Simulation summary

formula; space group; theory; result
La4SnSb2Te; I-4m2; r2SCAN+rVV10; computed Eg 0.00 eV
K2PbCoO4; I-4; r2SCAN+U; "Curie temperature TC 13 K; magnetic transition temperature (MFA) 16 K; Curie-Weiss temperature θCW 16 K; spin-wave bandwidth 5.7 meV; quadratic spin-wave dispersion coefficient 15 meV Å²; exchange stiffness coefficient 0.13 pJ/m"
Al2Pd8Si; C2/m, #12; r2SCAN; "partial DOS of Pd 4d states at EF per eV and Pd atom 0.22; partial DOS of Al 3p states at EF per eV and Al atom 0.33; partial DOS of Si 3p states at EF per eV and Si atom 0.35"
Pb3IrO7; Cmcm; HSE06; computed minimum direct band gap 0.72 eV
CPtTi2; R-3m, #166; r2SCAN; "optical absorption per unit volume of a small spherical particle in water between 400 and 700 nm 12 μm²/μm³; optical absorption per unit volume of a small spherical particle in water between 700 and 1350 nm 6.2 μm²/μm³"
ClDyMoO4; C2/m, #12; r2SCAN; "occupation n_5d per Dy atom 1.2; centre of gravity of the occupied Dy 5d states with respect to the top of the valence band -3.19 eV; occupation n_4d per Mo atom 3.4; centre of gravity of the occupied Mo 4d states with respect to the top of the valence band -4.63 eV; occupation n_2p per O atom 4.7; centre of gravity of the occupied O 2p states with respect to the top of the valence band -2.93 eV"
AsP3Ru2; Pm, #6; r2SCAN; conduction-band effective mass 0.71 m0
CrFe4V5; P4/mmm, #123; r2SCAN; formation energy from the elements -0.07 eV/atom